Task: estimate the r2SCAN+rVV10 result for cubic PtHgCd2 (Fm-3m).
Answer: calculated bandgap 0.00 eV

Task: estimate the optB86b-vdW result for CsLiO (R-3m).
Answer: formation enthalpy -1.44 eV per atom

Task: estimate the r2SCAN+rVV10 result for orthorhombic ordered GaAs0.5P0.5 (Pmc2_1).
Answer: formation enthalpy -0.46 eV per atom

Q: What does r2SCAN give for Lu6PtGe2Si7 (Pm)?
A: The bulk elastic modulus is 87 GPa.

Q: What does r2SCAN give for triclinic InSi18As6 (P1)?
A: The volume per atom is 21.3 Å^3/atom.

Task: estimate the r2SCAN result for triclinic Mg2Hf5O12 (P-1).
Answer: volume per atom 11.5 Å^3/atom

Task: estimate the r2SCAN result for triclinic Ag7MgAl7RuF32 (P1) (remark: the magnetic order is undecided).
Answer: maximum local magnetic moment 2.81 Bohr magnetons, volume magnetization μ0M 0.08 T and min(E_non-FM) − EFM 0.0 meV per magnetic atom

Q: What does r2SCAN give for rhombohedral Co18Ni14IrCu7 (R3m) (remark: the magnetic order is undecided)?
A: The magnetization M is 1.07 μB/atom.

Q: What does r2SCAN+rVV10 give for tetragonal Cs2NbI4F2 (I4/mmm)?
A: The maximum local magnetic moment is 0.39 Bohr magnetons, the volume magnetization μ0M is 0.00 T and the min(E_non-FM) − EFM is -4 meV per magnetic atom.

Q: What does r2SCAN give for a trigonal HfTiMo(01-12) slab (P3m1)?
A: The specific surface energy is 2.11 J m⁻².

Task: estimate the HSE06 result for SnGeSe2 (Pm).
Answer: calculated Eg^dir 1.32 eV

Task: estimate the r2SCAN result for monoclinic Al24SnGe4TcO48 (Cm).
Answer: formation enthalpy -2.93 eV per atom